| Formula | Symmetry | System | Theory | Result |
|---|---|---|---|---|
| sinhalite (MgAlBO4) | - | - | DFT-HSE06 | computed electronic band gap 8.3 eV |
| KCu5Si3(0 0 1) surface | Cmcm | - | DFT-PBEsol | workfunction 2.5 eV |
| PbMgI4 | P2/m | (20-1) surface | r2SCAN+rVV10 | surface energy 0.2 J/m2 |
| TiSnMoO7 | P2_1/c | - | r2SCAN+rVV10 | formation enthalpy -2.4 eV/atom |
| ordered Sn0.25Ge0.5Si0.25(1 0 0) surface | I-42d | - | DFT-r2SCAN | IP 5.0 eV |
| NaBiS2 | P41212 | - | r2SCANh | formation enthalpy -0.9 eV/atom |
| HfV5O14(0 1 0) surface | Pca2_1 | on: cation | r2SCAN+U | E_ads(H2O) on a metal or metalloid ion -1.11 eV; E_ads(NH3) on a metal or metalloid ion -1.46 eV; relative energy of adsorption ΔEad(H2O) − ΔEad(NH3) at a surface metal or metalloid ion 0.35 eV |
| Ga3Si6N11 | P-62m | - | DFT-r2SCAN | computed smallest valence-to-conduction band separation at the same k-point 3.31 eV |
| Cs2Mg4SiF14 | C2/m | - | DFT-r2SCAN | formation enthalpy -3.6 eV/atom |
| CoSiN2 | I-42d | - | HSE06+D3 | formation enthalpy -0.9 eV/atom |
| Li4YbMg4 | I4/mmm | (301) surface | DFT-r2SCAN | workfunction 3.5 eV |
| AgBe2InTe4 | I-42m | - | HSE06+D3 | formation enthalpy -0.3 eV/atom |
| La8AgGa15O36 | P2 | - | r2SCANh | atomic volume 13 Å³/atom |
| Y2Ir3Al9(3 1 0) surface | Cmcm | - | DFT-r2SCAN | surface energy 1.7 J/m2 |
| HfGa2Al | P4/mmm | - | DFT-r2SCAN | net spin moment 0.0 Bohr magnetons per atom |
| magnesium tin nitride | R-3m | - | r2SCAN+rVV10 | bulk modulus B0 181 GPa |